Simulation summary

| Formula | Space group | Case | Theory | Result |
|---|---|---|---|---|
| ordered IrGe0.4Si0.6 | P4/mmm, #123 | at the lattice parameters of Co5Ge2Si3 | DFT-PBEsol | density of states within about 0.2 eV of the Fermi energy 0.653 states/eV per atom |
| ε-Ag3Sn | Pmmn, #59 | +0.75% uniaxial strain parallel to [100] | DFT-PBE | maximum first-shell bond length around silver 3.060 Å; mean ε_trans -0.249 % |